Simulation summary

DD-RSH-CAM gives substitutional Re on the Al site in rhombohedral perovskite LaAlO$_{3}$ a shortest Re–O separation, defect charge -2 of 2.12 Å and a distance of the Re atom from the lattice site, charge -2 of 0.01 Å.
DD-RSH-CAM gives substitutional Re on the Al site in normal spinel MgAl$_{2}$O$_{4}$ a shortest Re–O separation, defect charge +4 of 1.84 Å, a distance of the Re atom from the lattice site, charge +4 of 0.00 Å, a shortest Re–O separation, defect charge +3 of 1.81 Å, a distance of the Re atom from the lattice site, charge +3 of 0.00 Å, a shortest Re–O separation, defect charge +2 of 1.91 Å and a distance of the Re atom from the lattice site, charge +2 of 0.01 Å.
HSE06 predicts that Re on Zr's site in ZrO2 (space group Pca21) has a shortest Re–O separation, defect charge -5 of 2.02 Å and a distance of the Re atom from the lattice site, charge -5 of 0.99 Å.
r2SCAN gives substitutional Re on the Li site in ferroelectric LiNbO$_{3}$ a shortest Re–O separation, defect charge +3 of 2.01 Å, a distance of the Re atom from the lattice site, charge +3 of 0.14 Å, a shortest Re–O separation, defect charge +2 of 2.04 Å, a distance of the Re atom from the lattice site, charge +2 of 0.32 Å, a shortest Re–O separation, defect charge 0 of 2.09 Å and a distance of the Re atom from the lattice site, charge 0 of 0.40 Å.